DFT results

compound & symmetry & case & functional & remark & result \\
\hline
trigonal Pt$_{2}$Co$_{4}$Fe$_{2}$Mn & #156 & +1% equibiaxial strain in (0001) & GGA-PBEsol & - & near-Fermi-level density of states (DOS, window half-width ≈ 0.2 eV) 1.212 states/eV per atom; spin polarization P close to the Fermi level -36.02 %; maximum site-projected spin moment 2.764 Bohr magnetons; total energy per atom referenced to zero strain 1.851 meV per atom; average in-plane stress (tensile positive) 2.963 GPa \\
tetragonal CoTa & #129 & in the unit cell of TaRh & SCAN+rVV10 & - & near-Fermi-level density of states (DOS, window half-width ≈ 0.2 eV) 0.702 states/eV per atom; average band velocity magnitude at E$_{F}$ 3.118 10⁵ m/s; spin polarization P close to the Fermi level -43.62 %; maximum site-projected spin moment 1.635 Bohr magnetons \\
orthorhombic tungsten tetraboride (WB$_{4}$) & #71 & +2.25% shear deformation between [100] and [010] & DFT-LDA & - & near-Fermi-level density of states (DOS, window half-width ≈ 0.2 eV) 0.094 states/eV per atom \\
CdPd5AlGa & I4mm & - & HSE & - & near-Fermi-level density of states (DOS, window half-width ≈ 0.2 eV) 0.280 states/eV per atom \\
tetragonal CuCoTi & #107 & - & GGA-PBEsol & - & near-Fermi-level density of states (DOS, window half-width ≈ 0.2 eV) 0.806 states/eV per atom; average band velocity magnitude at E$_{F}$ 2.003 10⁵ m/s; spin polarization P close to the Fermi level -11.12 %; maximum site-projected spin moment 0.416 Bohr magnetons; total-energy difference E − E_Cmcm 66.01 meV per atom \\
Ta3CP & Cmcm & on the lattice of V3CP & r²SCAN & - & near-Fermi-level density of states (DOS, window half-width ≈ 0.2 eV) 0.372 states/eV per atom \\
tetragonal AlSc$_{2}$CSn & #123 & - & r²SCAN & - & near-Fermi-level density of states (DOS, window half-width ≈ 0.2 eV) 0.467 states/eV per atom \\
tetragonal PtRh$_{2}$Sc$_{3}$ & #123 & -2% equibiaxial strain in (001) & v2-sregTM & doubtful: the k-mesh, or the interpolation on it, may be too coarse & near-Fermi-level density of states (DOS, window half-width ≈ 0.2 eV) 0.407 states/eV per atom \\
TaWMo4CoIr & Pmm2 & - & r²SCAN & - & near-Fermi-level density of states (DOS, window half-width ≈ 0.2 eV) 0.974 states/eV per atom; spin polarization P close to the Fermi level -2.66 %; maximum site-projected spin moment 1.762 Bohr magnetons \\
hexagonal palladium diselenide (PdSe$_{2}$) & #194 & - & HSE12 & - & near-Fermi-level density of states (DOS, window half-width ≈ 0.2 eV) 0.399 states/eV per atom \\
tetragonal Re$_{3}$Ge & #139 & - & optB88-vdW & - & near-Fermi-level density of states (DOS, window half-width ≈ 0.2 eV) 1.144 states/eV per atom; average band velocity magnitude at E$_{F}$ 4.017 10⁵ m/s \\
ScCo2Ga2 & I4/mmm & - & optB86b-vdW & - & near-Fermi-level density of states (DOS, window half-width ≈ 0.2 eV) 0.660 states/eV per atom \\